DFT results

Compound; Symmetry; Functional; Density of states within about 0.4 eV of the Fermi level [states/eV per atom]
Sc2C; P-3m1; PBEsol; 0.828